Computed values

formula, system, method, remark, log10 of the rate constant of desorption of the gaseous product in s⁻¹ (250 °C)
non-crystalline SiO₂ with 4.1 surface OH groups per square nanometer, "reaction [C4H9O3P]H* + Hf(MeCp)2Me(OMe) → [C4H9O3P]Hf(MeCp)2(OMe)* + CH4 (Hf(MeCp)2Me(OMe) = methoxo(methyl)bis(methylcyclopentadienyl)hafnium) at a full inhibitor layer of butylphosphonic acid (bound by BuPO3H2 + OH* → PC4H10O3* + H2O; 3.4 per nm²), lateral cell area 1.45 nm², under 10 Pa of gas", transition-state theory on rev-vdW-DF2//r²SCAN+rVV10, not checked against measurements; a spectator ligand has slipped on or left its metal; one patch of a glass that a learned potential made; the separated products may be too high; the slab has a lower form; with estimated vibrations, 6.2